First-principles data

Within r2SCAN+U, AlMoO4 (Cmmm) is found to have an aluminum 3p occupation number per atom of 0.6, a normalized first moment of the occupied Al 3p projected density of states about the VBM of -5.04 eV, a molybdenum 4d occupation number per atom of 3.5, a normalized first moment of the occupied Mo 4d projected density of states about the VBM of -4.46 eV, an oxygen 2p occupation number per atom of 5.0 and a normalized first moment of the occupied O 2p projected density of states about the VBM of -3.62 eV.